Formula; Case; Method; Remark; Result
reaction in which the F⁻ anion splits the Si–O bond of Si(OH)3–OHf(OH)3 (a cluster model of hafnium silicate) in water; 3 added explicit waters, c(etchant) = 1 mol/L, along the associative path; LC-ωPBE-D3(BJ)/SMD//B3LYP-D4; "this method missed its lab check; includes the metal's uptake of water; the metal may hold too few waters; forms with a further bridge, which can be much lower, were left out"; "G_rel of the reactant complex (RC) at 25 °C, with the infinitely separated reactants set to zero -38.7 kJ mol⁻¹; ΔG of TS1 for Si-F bond formation at 25 °C with respect to the separate reactants 26.4 kJ mol⁻¹; Gibbs energy of the addition intermediate at 25 °C measured from the isolated reactants -9.2 kJ mol⁻¹; Gibbs energy at 25 °C of the second transition state, where the silicon–oxygen bond breaks, referenced to infinitely separated reactants 11.3 kJ mol⁻¹; relative Gibbs energy of the post-reaction complex (25 °C, separated reactants as zero) -11.6 kJ mol⁻¹"
Si–O bond cleavage in Si(OH)F2-OSiH3 (a cluster model of SiO2) by H2SO4 in aqueous solution; 1 M pre-complexed etchant, +3 explicit H2O, associative route; ωB97M-V/C-PCM//B3LYP-D4; this method missed its lab check; "G_rel of the reactant complex (RC) at 25 °C, with the infinitely separated reactants set to zero 13.9 kJ mol⁻¹; ΔG of TS1 for Si-O bond formation at 25 °C with respect to the separate reactants 35.0 kJ mol⁻¹; Gibbs free energy of the first intermediate (adduct) relative to the separated reactants at 25 °C 32.9 kJ mol⁻¹; ΔG(separated reactants → adduct Int2) at 25 °C 66.9 kJ mol⁻¹; ΔG(separated reactants → Si-O cleavage TS3) at 25 °C 70.0 kJ mol⁻¹; relative Gibbs energy of the post-reaction complex (25 °C, separated reactants as zero) 38.5 kJ mol⁻¹"
the aqueous cleavage of the Si-O bond of Si(OPO(OH)2)(OSiH3)2-OSiH3 (a cluster model of SiO2) by acid hydrolysis with H3O⁺; 3 further explicit waters, etchant at 1 mol/L, associative path; ωB97M-V/SMD//B3LYP-D4; "this method missed its lab check; probably too high, as the hydronium must stay beside the bond"; "G_rel of the reactant complex (RC) at 25 °C, with the infinitely separated reactants set to zero 7.0 kJ mol⁻¹; ΔG of TS1 for Si-O bond formation at 25 °C with respect to the separate reactants 61.5 kJ mol⁻¹; Gibbs free energy of the first intermediate (adduct) relative to the separated reactants at 25 °C 53.1 kJ mol⁻¹; ΔG of TS2 vs. separated reactants (H transfer, 25 °C) 67.6 kJ mol⁻¹; ΔG(separated reactants → adduct Int2) at 25 °C 67.1 kJ mol⁻¹; Gibbs energy of the third activated complex (breaking of the Si-O bond and transfer of H) minus that of the separated reactants at 25 °C 67.7 kJ mol⁻¹"
the aqueous cleavage of the W-O bond of WO2(OH)-OWO2OH (a cluster model of WO3) by OH⁻; 3 further explicit waters, etchant at 1 mol/L, hydrolysis; LC-ωPBE-D3(BJ)/SMD//B3LYP-D4; "this method missed its lab check; includes the metal's uptake of water; the metal may hold too few waters; forms with a further bridge, which can be much lower, were left out"; "G_rel of the reactant complex (RC) at 25 °C, with the infinitely separated reactants set to zero -115.1 kJ mol⁻¹; transition-state Gibbs energy with respect to the separated reactants (W–O scission, 25 °C) -68.1 kJ mol⁻¹; relative Gibbs energy of the post-reaction complex (25 °C, separated reactants as zero) -76.6 kJ mol⁻¹"
aqueous cleavage of the Si-O bond of Si(CH3)3-OSiH3 (a cluster model of a low-k organosilicate) by H2O2 (keeping its O-O bond); 3 added explicit waters, c(etchant) = 1 mol/L, along the associative path; r2SCAN-D4/SMD//B3LYP-D4; this method missed its lab check; "G_rel of the reactant complex (RC) at 25 °C, with the infinitely separated reactants set to zero 27.1 kJ mol⁻¹; Gibbs energy of the addition intermediate at 25 °C measured from the isolated reactants 122.9 kJ mol⁻¹; relative Gibbs energy of the post-reaction complex (25 °C, separated reactants as zero) 38.4 kJ mol⁻¹"
the aqueous cleavage of the Si-H bond of Si(SiH3)(PH2)(OH)-H (a cluster model of silicon with phosphorus) by OH⁻; 3 further explicit waters, etchant at 1 mol/L, associative path; ωB97M-V/C-PCM//B3LYP-D4; this method missed its lab check; "G_rel of the reactant complex (RC) at 25 °C, with the infinitely separated reactants set to zero -20.0 kJ mol⁻¹; free energy of TS1 (Si–O formation with H transfer) relative to the isolated reactants at 25 °C 31.7 kJ mol⁻¹; Gibbs free energy of the first intermediate (adduct) relative to the separated reactants at 25 °C -5.5 kJ mol⁻¹; Gibbs energy at 25 °C of the second transition state, where the silicon–hydrogen bond breaks, referenced to infinitely separated reactants 31.4 kJ mol⁻¹; Gibbs free energy of the second intermediate (bond cleaved, new group on the central atom) relative to the separated reactants at 25 °C 12.7 kJ mol⁻¹; ΔG(TS3, H transfer) vs. separated reactants at 25 °C 13.3 kJ mol⁻¹"
the aqueous cleavage of the Si-Cl bond of SiCl3-Cl by HF; 3 further explicit waters, etchant at 1 mol/L, associative path; ωB97M-V/C-PCM//B3LYP-D4; this method missed its lab check; "G_rel of the reactant complex (RC) at 25 °C, with the infinitely separated reactants set to zero 36.2 kJ mol⁻¹; ΔG‡(TS1) relative to separated reactants (Si–F formation + 2 H transfers, 25 °C) 67.2 kJ mol⁻¹; Gibbs energy of the addition intermediate at 25 °C measured from the isolated reactants 10.0 kJ mol⁻¹; Gibbs energy at 25 °C of the second transition state, where the silicon–chlorine bond breaks, referenced to infinitely separated reactants 20.4 kJ mol⁻¹; relative Gibbs energy of the post-reaction complex (25 °C, separated reactants as zero) -4.2 kJ mol⁻¹"
HF-induced Si–N bond scission at the Si(OH)2-NH unit of the silicon nitride model ring Si(OH)2NH(SiH2NH)3 in water; 3 added explicit waters, c(etchant) = 1 mol/L, along the associative path; LC-ωPBE-D3(BJ)/SMD//B3LYP-D4; this method missed its lab check; "G_rel of the reactant complex (RC) at 25 °C, with the infinitely separated reactants set to zero 27.0 kJ mol⁻¹; ΔG of TS1 for Si-F bond formation at 25 °C with respect to the separate reactants 46.1 kJ mol⁻¹; Gibbs free energy of the first intermediate (adduct) relative to the separated reactants at 25 °C 3.6 kJ mol⁻¹; ΔG(separated reactants → adduct Int2) at 25 °C 2.9 kJ mol⁻¹; Gibbs energy at 25 °C of the second transition state, where the silicon–nitrogen bond breaks, referenced to infinitely separated reactants 13.9 kJ mol⁻¹; relative Gibbs energy of the post-reaction complex (25 °C, separated reactants as zero) -28.0 kJ mol⁻¹"
aqueous cleavage of the Si-O bond of SiF2-O in the ring SiF2O(SiH2O)4 (a cluster model of SiO2) by OH⁻; 3 added explicit waters, c(etchant) = 1 mol/L, along the associative path; LC-ωPBE-D3(BJ)/SMD//B3LYP-D4; this method missed its lab check; "G_rel of the reactant complex (RC) at 25 °C, with the infinitely separated reactants set to zero 42.3 kJ mol⁻¹; Gibbs energy of the addition intermediate at 25 °C measured from the isolated reactants -57.1 kJ mol⁻¹; Gibbs energy at 25 °C of the second transition state, where the silicon–oxygen bond breaks, referenced to infinitely separated reactants 8.3 kJ mol⁻¹; relative Gibbs energy of the post-reaction complex (25 °C, separated reactants as zero) -44.1 kJ mol⁻¹"
Si–O bond cleavage in SiF3-OSiH3 (a cluster model of SiO2) by NH3 in aqueous solution; 3 added explicit waters, c(etchant) = 1 mol/L, along the associative path; r2SCAN-D4/SMD//B3LYP-D4; this method missed its lab check; "G_rel of the reactant complex (RC) at 25 °C, with the infinitely separated reactants set to zero 27.7 kJ mol⁻¹; Gibbs free energy of the first intermediate (adduct) relative to the separated reactants at 25 °C 3.4 kJ mol⁻¹; free energy of the second transition state (formation of the Si–N bond) relative to the isolated reactants at 25 °C 35.0 kJ mol⁻¹; ΔG(separated reactants → adduct Int2) at 25 °C -17.1 kJ mol⁻¹; relative free energy of TS3 (2 H transfers, 25 °C, isolated reactants = 0) 9.6 kJ mol⁻¹; G(INT3, adduct) − G(separated reactants) at 25 °C 3.2 kJ mol⁻¹"
oxidation of the Ge–Si bond in the SiGe cluster model Ge(SiH3)(OH)2-SiH3 by H2O2 in aqueous solution; no further explicit waters, etchant at 1 mol/L, one-step oxidation; PBE0-D3(BJ)/SMD//B3LYP-D4; this method missed its lab check; "G_rel of the reactant complex (RC) at 25 °C, with the infinitely separated reactants set to zero 17.4 kJ mol⁻¹; Gibbs energy of the transition state relative to the separated reactants (Ge-O forms, Si-O forms, Ge-Si breaks, O-O breaks and H transfer, 25 °C) 133.0 kJ/mol; relative Gibbs energy of the post-reaction complex (25 °C, separated reactants as zero) -429.1 kJ mol⁻¹"
HO2⁻ oxidation of the germanium–hydrogen bond of GeH(GeH3)2-H, a cluster representing germanium, in aqueous medium; 4 extra explicit waters, c(etchant) = 1 mol/L, oxidation in one step; PBE0-D3(BJ)/SMD//B3LYP-D4; this method missed its lab check; "G_rel of the reactant complex (RC) at 25 °C, with the infinitely separated reactants set to zero 18.7 kJ mol⁻¹; ΔG‡ relative to separated reactants (Ge-O and H-O forming, Ge-H and O-O breaking, 25 °C) 104.5 kJ mol⁻¹; relative Gibbs energy of the post-reaction complex (25 °C, separated reactants as zero) -334.8 kJ mol⁻¹"